Crystal  Symmetry  experiment  Functional  Result
B2 CdY  Pm$\bar{3}$m  a = 3.719 Å (CsCl type, 298 K)  DFT (r2SCAN)  ρ$_{calc}$ 6.405 g/cm3; average nearest-neighbour interatomic distance 3.236 Å; a-axis length 3.737 Å; average nearest-neighbor distance at the 8-coordinate Cd site 3.236 Å
YRhH6  R-3m  -  DFT (r2SCAN)  θ$_D$ from elastic constants 509.7 K